Calculated properties

We ran r2SCAN+rVV10//rev-vdW-DF2 on Si2H6* dissociation to SiH3SiH2* + H* on the (110) face of Si-terminated Mo3Si carrying 3.7 PF3 per nm² (periodic surface cell of 1.35 square nanometres) (remark: not checked against measurements; the layer rearranges into a higher form than its reference, and a lower one may exist) and found that its surface reaction energy ΔE, each adsorbate in its own cell is -0.63 eV.
When substitutional Ru at the Si site 0.4 Å below the Sc-terminated ScSi(010) surface (unit-cell axes c < a < b) is calculated with BEEF-vdW on rescaled rev-vdW-DF2 geometries (remark: the same calculation in rev-vdW-DF2 missed its lab check on pure metals), the substitution energy E_sub (Ru on the Si site, elemental solid reference states) is 1.09 eV.
We ran PBEsol ΔSCF on r2SCAN+rVV10 geometries on a C atom (in C2H5; bonded to 2 H and C, and to Al of the surface) of reacted AlEt3 (split into C4H10Al (on Al and N) and C2H5 (on Al)) on clean (10-10) surface of AlN (adsorbate coverage of 1.08 per nm²) (remark: its lab check passed, but had no case like this; other products may be lower) and found that its binding energy Eb of the carbon 1s level with respect to the vacuum level of the surface without adsorbates (calibrated to one measured line) is 288.39 eV.
When the aqueous oxidation of the In-As bond of In(OH)2(H2O)-AsH2 (a cluster model of InAs) by H2O2 (6 further explicit waters, etchant at 1 mol/L, multistep oxidation) is calculated with B3LYP-D4/C-PCM (remark: this method missed its lab check; the metal has fewer neighbors than in many solids, so may react far more easily than its film; the metal may hold too few waters; ωB97M-V's barriers on metals are below measured ones), the free energy difference at 25 °C between the two points that fix the ωB97M-V barrier (upper minus lower) is 104.8 kJ/mol.
We ran r2SCAN on an In atom (bonded to 6 O; 3.72 Å from the defect) at an O vacancy holding one H (charge -1; as H on metal; the missing O was bonded to 2 In and 1 Ga; nearest metals Ga at 1.6 Å, In at 1.6 Å, In at 2.8 Å, Ga at 3.2 Å and Zn at 3.5 Å) in amorphous In-Ga-Zn-O (In:Ga:Zn = 2:1:2) (remark: not checked against measurements; a learned potential made the glass; it may ionize in a larger cell; metals trap two of the electrons, and in HSE06 such forms are almost never as stable as charge +1; without the cell's charged background, about 0.2 eV higher per unit of positive charge; with the core hole its sign may differ) and found that its ΔEB(In 1s, initial state) with respect to the pristine-film In average is 0.04 eV and its initial-state In 1s core-level binding energy shift relative to the same atom in the defect-free structure is 0.20 eV.
When the gas-phase dissociative electron attachment e⁻ + BF3(py) → BF2(py)⁻ + F (py: pyridine) is calculated with CCSD(T)//ωB97X-D3(BJ) (remark: not checked against measurements), the thermochemical threshold at 0 K is 5.32 eV.
We ran r2SCAN on titanium interstitial in amorphous Si4O5N2 (for q = +2, averaged over cells with only the lowest-energy site of each counted) (remark: this method missed its lab check; a learned potential made the glass; charge or spin leaves the guest in some cells) and found that its first-neighbour distance of the Ti atom is 1.98 angstrom.
We ran one-shot HSE06 on r2SCAN+rVV10 orbitals and geometries on a free-standing (100) film of 6 cation layers cut from antipolar orthorhombic (Pbca) HfO2 (indexed on a 10.0 × 5.2 × 5.0 Å cell, at -3% biaxial strain, bare) (remark: not checked against measurements; it may have no barrier to the lower form; only metastable; the k-mesh can miss a band edge) and found that its bulk-based electron affinity of the surface with the higher vacuum level is 2.88 eV and its electron affinity χ of the lower-E_vac face, referenced to the bulk conduction band minimum is 2.83 eV.